Computed values

With r²SCAN ΔSCF on r²SCAN+rVV10 geometries, we obtain for a surface Si atom (bonded to 3 N, and to F of the adsorbate; 0.3 Å below the adsorbate-free surface's top heavy atom; one of 3 alike) beside reacted MoF6 (split into F3Mo (on N) and 3 × F (on Si)) on clean β-Si$_3$N$_4$(0001) slab (adsorbed at an areal density of 0.67/nm²) (remark: its lab check passed, but had no case like this; the surface is metastable, as it has a lower form; other products may be lower) an E$_B$(Si 2p3/2) (adsorbate-free surface E$_{vac}$ = 0, calibrated to one experimental line) of 107.31 eV, a XPS chemical shift of Si 2p3/2 from the substrate component of 0.50 eV, an initial-state term of ΔE$_B$(Si 2p3/2) relative to the substrate line of 0.32 eV and a final-state relaxation term in BE(Si 2p3/2) − BE(substrate Si 2p3/2) of 0.18 eV. With HSE06 on r²SCAN geometries, we obtain for the Sb vacancy at the Al core of the 30° Shockley partial in AlSb in F-43m (Burgers vector 1/6⟨112⟩, line along ⟨110⟩, glide plane (111), core structure: glide set, with its core atoms paired along the line, one defect per 17.5 Å of line) (remark: not checked against measurements; includes the potential of a charged line, which depends on the cell) a Fermi level above the bulk VBM at which the defect at the core changes between charge states +1 and -1 of 0.70 eV. With HSE06 on r²SCAN geometries, we obtain for an O atom (bonded to 3 Ga at 1.85 to 1.94 Å) in amorphous-phase Ga$_2$O$_3$ (defect-free quenched configuration #8) (remark: such values missed their lab check; a learned potential made the glass) a ¹⁷O C_Q of 5.35 MHz. With ωB97X-D3(BJ), we obtain for Sb(N(CH$_3$)$_2$)3 + HCOOH → Sb(N(CH$_3$)$_2$)2(HCOO) + HN(CH$_3$)$_2$ (gas phase) a d(Sb-N) for the reacting bond of reactant 1 of 2.01 angstrom, a Mayer bond order of the reacting Sb-N bond in the first reactant of 0.89, a q(Sb) (Hirshfeld, reactant 1) of 0.45 e, a separation between the H and O atoms of the second reactant's reacting bond of 0.97 angstrom and a Mayer bond order (MBO) of the reactive H–O bond in the second reactant of 0.95. Calculations on the reaction Ru(cod)(CO)3* → Ru(cyclo[CCH2CH2CHCHCH2CH2CH])(CO)3* + H* on Ru(0001) precovered with 7.5 NH per nm² (1.59 nm² cell, cod: 1,5-cyclooctadiene) with harmonic transition-state theory on RPBE//rev-vdW-DF2 (remark: the layer has a lower arrangement that the search missed; the barrier may be too high, as the path starts above the reactants' lowest state; the saddle has no imaginary mode on a rigid slab; may be too fast, as any rise to the separated fragments isn't counted) yield a decadic logarithm of the reactive sticking coefficient at 300 °C in the absence of blocking by the layer of -20.0. With PBEsol ΔSCF on r²SCAN+rVV10 geometries, we obtain for a C atom (in C7H12NOZr; bonded to H, 2 C and Zr; one of 5 alike) of the adsorbed product of the step O-Zr(C5H5)(NMe2)2* + H2O → O-Zr(C5H5)(NMe2)(OH)* + HNMe2 (earlier: ZrCp(NMe2)3 binds at O-H and loses NMe2 as HNMe2) on hydroxylated hexagonal La$_2$O$_3$(0001) with a surface OH concentration of 10.0 × 10¹⁴ cm⁻² (adsorbed at an areal density of 0.83/nm²) (remark: its lab check passed, but had no case like this; one of several forms of this termination; the surface is metastable, as it has a lower form; the product may have lower forms; a little less sure, as it converged slowly) an E$_B$(C 1s) (adsorbate-free surface E$_{vac}$ = 0, calibrated to one experimental line) of 288.18 eV. With TASK on r²SCAN geometries, we obtain for Zn2SnO4 (P4122) with Sb on 12.5% of the Sn sites (1.5×10²¹ cm⁻³) (periodic array of neutral dopants, at the undoped r2SCAN lattice, no spin-orbit coupling) (remark: not checked against measurements) an E$_F$ − E$_{CBM}$ of the pure host at equal electron concentration with a homogeneous compensating background charge of 1.301 eV. With HSE06 on r²SCAN geometries, we obtain for an O atom (bonded to 2 In and 1 Ga; 3.36 Å from the defect) at an O vacancy holding one H (charge -1; as H on metal; the missing O was bonded to 4 In; nearest metals In at 1.8 Å, In at 2.1 Å, In at 2.5 Å, In at 2.5 Å and Ga at 3.4 Å) in amorphous In-Ga-Zn oxide (In:Ga:Zn = 4:1:1) (remark: such values missed their lab check; a learned potential made the glass; it may ionize in a larger cell; metals trap two of the electrons, and in HSE06 such forms are almost never as stable as charge +1) a ¹⁷O C_Q of 4.82 MHz.